First-principles data

O at the Mo(110)/α-Al2O3(0001) coincidence interface with Al-terminated α-Al2O3, one solute atom per 0.77 nm², matched at 11:4 surface cells, rotated by 7.1°, Al2O3 strained by 2.4% and -3.9% | RPBE (remark: the same calculation in r2SCAN missed its lab check; an idealized interface, with no sites tried inside the Al2O3; the cell's two interfaces act on each other across the thin layer) | Rice-Wang change in the work of separation per solute atom (negative if embrittling) (solute on the Mo fracture surface) 0.16 eV
C at the Cu(111)/B1-TaN(111) CSL interface (Ta termination), one solute atom per 0.72 nm², matched at 13:9 surface cells, rotated by 13.9°, TaN strained by -2.3% and -2.3% | r2SCAN (remark: this method missed its lab check; an idealized interface, with no sites tried inside the TaN; the partner has distorted; the conductor would break within itself first) | Rice-Wang change in the work of separation per solute atom (negative if embrittling) (solute on the Cu fracture surface) 1.75 eV | change in the work of separation per area (solute on the Cu fracture surface) 0.39 J/m²
C11b WSi2 with Cu substituted on W sites at the (114)[1-10] symmetric tilt grain boundary, one solute atom per 0.82 nm² | RPBE (remark: not checked against measurements) | Rice-Wang change in the work of separation per solute atom (negative if embrittling) (solute at its most stable site on either fracture surface) -1.16 eV
S substitution for Al at the (101)[010] symmetric tilt GB in CuAl2 (θ phase), one solute atom per 0.92 nm² | PBEsol (remark: not checked against measurements; a lower structure of the clean boundary exists) | Rice-Wang change in the work of separation per solute atom (negative if embrittling) (solute at its most stable site on either fracture surface) -0.74 eV
S at the Σ3 symmetric tilt boundary with (112) boundary plane and [1-10] tilt axis in fcc Cu, one solute atom per 0.63 nm² | RPBE (remark: only its sign in r2SCAN was checked against measurements) | Rice-Wang change in the work of separation per solute atom (negative if embrittling) (solute left where the cleavage finds it) -1.46 eV
S_Si at the (110) twin boundary of MnP-type NiSi, one solute atom per 0.68 nm² | r2SCAN (remark: not checked against measurements; the fracture surfaces are metastable) | Rice-Wang change in the work of separation per solute atom (negative if embrittling) (solute left where the cleavage finds it) -1.12 eV | change in the work of separation per area (solute left where the cleavage finds it) -0.26 J/m² | free-surface segregation energy from a substitutional site in bulk NiSi (negative if bound) (solute left where the cleavage finds it) -1.42 eV
Cu at the (21-31) twin boundary in hcp Ru, one solute atom per 0.93 nm² | RPBE (remark: only its sign in r2SCAN was checked against measurements) | Rice-Wang change in the work of separation per solute atom (negative if embrittling) (solute at its most stable site on either fracture surface) -0.84 eV
H_i at the Al3Sc(111)/Ru(0001) CSL interface, one solute atom per 0.87 nm², matched at 3:13 surface cells, rotated by 16.1°, Ru strained by 2.7% and 2.7% | RPBE (remark: the same calculation in r2SCAN missed its lab check; an idealized interface, with no sites tried inside the Ru; the conductor would break within itself first) | Rice-Wang change in the work of separation per solute atom (negative if embrittling) (solute on the Al3Sc fracture surface) -0.53 eV
P substituting for Co at the coincidence interface of Si-terminated CoSi2(111) with Ta-terminated WC-type TaN(0001), one solute atom per 0.86 nm², matched at 7:12 surface cells, rotated by 10.9°, TaN strained by -2.2% and -2.2% | PBEsol (remark: the same calculation in r2SCAN missed its lab check; an idealized interface, with no sites tried inside the TaN; the conductor would break within itself first) | Rice-Wang change in the work of separation per solute atom (negative if embrittling) (solute on the CoSi2 fracture surface) -1.17 eV
gold at the Σ9 (114)[1-10] symmetric tilt grain boundary in bcc molybdenum, one solute atom per 0.84 nm² | PBEsol (remark: only its sign in r2SCAN was checked against measurements) | Rice-Wang change in the work of separation per solute atom (negative if embrittling) (solute left where the cleavage finds it) -0.90 eV
Cl at the Cu(111)/C-terminated 3C-SiC(-1-1-1) coincidence interface, one solute atom per 0.72 nm², matched at 13:9 surface cells, rotated by 13.9°, SiC strained by -1.4% and -1.4% | r2SCAN (remark: this method missed its lab check; an idealized interface, with no sites tried inside the SiC) | Rice-Wang change in the work of separation per solute atom (negative if embrittling) (solute on the Cu fracture surface) -3.04 eV | change in the work of separation per area (solute on the Cu fracture surface) -0.68 J/m²
Si substituting for Al at the metastable form of the coincidence interface of IrAl(110) with O-terminated α-quartz SiO2(0001), one solute atom per 1.27 nm², matched at 10:6 surface cells, rotated by 0°, SiO2 strained by 1.4% and -0.6% | RPBE (remark: the same calculation in r2SCAN missed its lab check; an idealized interface, with no sites tried inside the SiO2; the partner has distorted; the clean interface may be only metastable; the conductor would break within itself first; the fracture surfaces are metastable; the bare oxygen-rich face may have a lower form) | Rice-Wang change in the work of separation per solute atom (negative if embrittling) (solute on the IrAl fracture surface) -0.45 eV